Computed values

Calculations on cadmium substituting for silicon in TiSi2 (Cmcm, #63) (the lowest of the inequivalent sites) with DFT (r2SCAN) (remark: not checked against measurements) yield a Cd impurity formation energy, referenced to bulk Cd and bulk Si of 1.24 eV. Calculations on a Ga atom (bonded to 4 O; to 5 O without the defect; 2.46 Å from the defect) at an O vacancy (charge +2; the missing O was bonded to 3 Ga; nearest metals Ga at 1.8 Å, Ga at 2.5 Å, Ga at 2.5 Å, Ga at 2.5 Å and Ga at 3.1 Å) in amorphous Ga2O3 with LAK on r2SCAN geometries (remark: such values missed their lab check; a learned potential made the glass; includes a lasting rearrangement of the glass) yield a nuclear quadrupole coupling constant C_Q of ⁷¹Ga of 19.5 MHz. With LAK on r2SCAN geometries, we obtain for an O atom (neighbours In at 2.12 Å (which has 4 O), In at 2.13 Å (4 O), In at 2.28 Å (6 O), In at 2.40 Å (6 O); 2.31 Å from the defect) at an O vacancy (charge +2; the missing O was bonded to 2 In and 2 Zn; nearest metals Zn at 2.1 Å, In at 2.2 Å, In at 2.4 Å, Zn at 3.1 Å and In at 3.8 Å) in amorphous In-Ga-Zn-O (In:Ga:Zn = 3:1:1) (remark: such values missed their lab check; a learned potential made the glass) a NQCC C_Q for ¹⁷O of 2.47 MHz and an asymmetry parameter η of the electric field gradient tensor of 0.42. Calculations on Fe on In's site in bixbyite In2O3 (Ia-3) (S6-symmetric In site, charge +1, 4 unpaired electrons) with HSE06 (partly with r2SCAN force constants) + T-matrix (remark: not checked against measurements; the defect's scattering is probably a little low; a charged defect's resonance can depend on the cell's size; leaves out scattering by the defect's spin or reorientation; the change in the bonds probably reaches beyond the atoms calculated) yield a lowest-lying phonon scattering resonance frequency, phase-shift derived, sharp or broad of 3.9 THz. With PBEsol on r2SCAN geometries, we obtain for amorphous Ni60Nb40 with one Nb atom replaced by Ti (mean over sites) (remark: the same calculation in r2SCAN missed its lab check; a learned potential made the glass; only 2 sites gave a value; sites were chosen for an easy hop of the host's atom) an activation energy of the vacancy hop relative to that of Nb itself (difference in barriers minus vacancy binding) of -0.27 eV. Calculations on lanthanum substituting for zirconium in zircon (ZrSiO4) (charge -1, atom: Si with 4 O at 1.61 to 1.63 Å, 3.1 Å from the defect) with HSE06 ΔSCF on r2SCAN geometries (remark: such values missed their lab check; the frozen core may make Si's shifts 10 to 20% too large) yield a change in silicon 2p binding energy from its perfect-crystal value of -0.46 eV. Calculations on an In atom (bonded to 7 O; 3.80 Å from the defect) at an O vacancy holding one H (charge -1; as H on metal; the missing O was bonded to 1 In and 2 Ga; nearest metals Ga at 1.7 Å, Ga at 1.9 Å, In at 1.9 Å, In at 3.2 Å and In at 3.3 Å) in amorphous In-Ga oxide (In:Ga = 2:1) with DFT (r2SCAN) (remark: such values missed their lab check, which had only other elements; a learned potential made the glass; it may ionize in a larger cell; metals trap two of the electrons, and in HSE06 such forms are almost never as stable as charge +1) yield a C_Q (e²qQ/h) of ¹¹⁵In of 153 MHz and an asymmetry parameter η of the electric field gradient tensor of 0.04. With ωB97X-D3(BJ), we obtain for the transition state of the gas-phase protolysis Rh(EtCp)(chd) + HCl → Rh(chd)Cl + EtCpH (singlet path; EtCpH: 1-ethylcyclopentadiene, chd: 1,3-cyclohexadiene) an absolute value of the imaginary frequency of 222 cm-1 and a total Hirshfeld charge of the reactant 1 fragment of 0.49 e.